AgCd2AlSe4 (I-42m); hybrid DFT (HSE06); calculated direct gap E_g^dir 1.86 eV
C2H4B7N7 (Pm); hybrid DFT (HSE06); calculated direct gap E_g^dir 5.81 eV
SrPbLa2Ni2Ru2O12 (P1); hybrid DFT (HSE06); calculated direct gap E_g^dir 2.26 eV
ZnBeO2 (Pna21); hybrid DFT (HSE06); calculated direct gap E_g^dir 4.79 eV